compound	system	theory	remark	result
gas-phase reaction Rh(Me-amd)(C2H4)2 + NH3 → Rh(NH2)(C2H4)2 + HMe-amd	Me-amd: N,N'-dimethylacetamidinato	transition-state theory on CCSD(T)//PBE0-D3(BJ)	not checked against measurements; the saddle lies below the separated products; the barrier from the reactants' complex may be much higher	log10 of the pseudo-first-order rate coefficient (s⁻¹) at 400 °C under 100 Pa of the co-reactant -1.9
gas-phase reaction In(iPr-amd)3 + H2O → In(OH)(iPr-amd)2 + HiPr-amd	iPr-amd: N,N'-diisopropylacetamidinato	transition-state theory on r²SCAN-D4//PBE0-D3(BJ)	not checked against measurements; the saddle lies below the separated products; the barrier from the reactants' complex may be much higher	log10 of the pseudo-first-order rate coefficient (s⁻¹) at 200 °C under 100 Pa of the co-reactant 2.0; log10 of the pseudo-first-order rate coefficient (s⁻¹) at 300 °C under 100 Pa of the co-reactant 2.0; log10 of the pseudo-first-order rate coefficient (s⁻¹) at 400 °C under 100 Pa of the co-reactant 2.0